Computed values

Y12MgFe6 (space group Im-3)
functional: r2SCAN
G: 24.5 GPa
universal anisotropy index A^U: 0.29

ScHf5Co6 (space group Immm)
functional: r2SCAN + spin-orbit coupling
magnetic anisotropy constant K: 0.27 MJ/m³
magnetocrystalline anisotropy energy: 0.054 meV per magnetic atom